DFT results

Calculations on H in an interstitial position in cubic LiYMg6 intermetallic (space group No. 215) with DFT-r2SCAN yield a H–host binding energy for a single guest atom of 1.11 eV, a ΔV on adding one H atom of 1.2 Å³ and a difference in total cell magnetic moment (with minus without one interstitial H atom) of -2.65 μ_B.
With DFT-r2SCAN, we obtain for H in an interstitial position in cubic Pt4HgSn7 intermetallic (space group No. 215) a H–host binding energy for a single guest atom of -0.76 eV, a ΔV on adding one H atom of 7.9 Å³ and a difference in total cell magnetic moment (with minus without one interstitial H atom) of 0.00 μ_B.